First-principles data

At the DFT-LDA level, RbAgF3 (space group Pm-3m) (-0.5% uniaxial strain along [111]) shows a lowest zone-centre optic mode frequency (negative when imaginary) of 74.68 cm-1. According to DFT-LDA, tetragonal Cd4 Sc1 (space group No. 87) has an E_f of -0.2 eV/atom. According to GGA-PBE, SnPtS4 (space group P2/m) has a calculated minimum direct band gap of 1.048 eV. When Se (P3121) is measured, the band gap is 1.8 eV (grey (trigonal)). At the HSE level, trigonal Se shows a calculated band gap of 1.7 eV. At the HSE06@PBE level, trigonal As1 Cl1 Mg2 (space group No. 156) shows a calculated minimum direct band gap of 2.007 eV. According to PET-OMat-S (machine-learned potential), tetragonal Ba2 Hf4 O12 Pb1 Sr1 (space group No. 139) (under uniaxial strain of -2.4% in the [100] direction, other dimensions fixed) has a strain energy of 7.761 meV atom⁻¹ and a uniaxial stress (tension positive) of -7.301 GPa. At the r²SCAN level, monoclinic K1 La1 S4 Si1 (space group No. 11) shows a cell volume per atom of 26 A^3/atom. According to r²SCAN, In3Sn (space group Cm) has a cell volume per atom of 29 A^3/atom. At the PET-OMAD-S (machine-learned potential) level, V3Hf2Ta3C8 (space group Pm) shows a K0 of 266 GPa. According to PET-OMat-S (machine-learned potential), TiNbAlC (space group P-3m1) has a cell volume per atom of 14 A^3/atom. At the HSE06@PBE level, trigonal Ga1 N4 Y3 (space group No. 156) shows a calculated band gap of 1.7 eV. At the GGA-PBE level, trigonal Ga1 In1 O6 Sc2 (space group No. 164) shows a lowest zone-centre optic mode frequency (negative when imaginary) of 61.69 cm-1, an orientationally averaged electronic relative permittivity εr,∞ of 4.795 and a polarization-averaged long-wavelength refractive index of 2.190. According to GGA-PBEsol, orthorhombic Ge1 Mn2 Si1 Sr2 (space group No. 25) has a density of states within about 0.2 eV of the Fermi energy of 0.776 states/eV per atom, a spin polarization near the Fermi level of -8.95 % and a maximum site-projected spin moment of 3.550 μ_B. At the r²SCAN level, orthorhombic Ag6 In1 Sn1 (space group No. 25) shows a longest Ag bond length in the first coordination shell of 3.091 Å. According to SevenNet-l3i5 (machine-learned potential), tetragonal ordered CrSe0.25Te0.75 (space group No. 99) (remark: doubtful: it includes the strain energy of another functional's geometry) has an E_f of -0.1 eV/atom. At the GGA-PBE level, rhombohedral Fe1 Ir1 Li2 O4 (space group No. 166) (at 6 GPa) (remark: doubtful: the run may have ended in a false, metastable or unconverged electronic or spin state) shows a unit-cell parameter a of 2.978 Å, a unit-cell parameter c of 28.12 Å, a mass per unit volume of 7.519 g/cm^3, a mean nearest-neighbor separation of 2.054 Å, a minimum first-shell distance around Fe of 2.010 Å and a longest Fe bond length in the first coordination shell of 2.010 Å.